Calculated properties

HSE06@PBE predicts that the AgSbSeTe (112̄0) surface (space group P3m1, trigonal) (8.5 Å thick film) has a calculated band gap E_g of 1.40 eV.
GGA-PBEsol predicts that the Al₂NiPt (110) surface (space group Pmmm, orthorhombic) (8.5 Å thick film) (remark: doubtful: it includes the strain energy of another functional's geometry) has a surface formation energy of 1.67 J/m².
Stillinger-Weber (force field) predicts that the ordered Hg₀.₅Zn₀.₅Se₀.₅Te₀.₂₅S₀.₂₅ (112̄0) surface (space group R3m, rhombohedral) (10.7 Å thick film) has a surface formation energy of 0.62 J/m².
PET-MAD-S 1.6 (machine-learned potential) predicts that Zr₂Hf₂C₃ (space group R3m, rhombohedral) has a stiffness matrix element C44 of 58.42 GPa.